First-principles data

Task: estimate the ωB97X-D3(BJ) result for the transition state of the gas-phase ligand exchange Pt(acac)2 + Zn(C2H5)2 → Pt(C2H5)(acac) + Zn(C2H5)(acac) (singlet path; acac: acetylacetonate).
Answer: Pt-O distance (breaking bond) 1.99 Å, Pt-O Mayer bond order (breaking bond) 0.75, Zn-C distance (breaking bond) 2.03 Å, Zn-C Mayer bond order (breaking bond) 0.84, Pt-C distance (forming bond) 2.64 Å and Pt-C Mayer bond order (forming bond) 0.17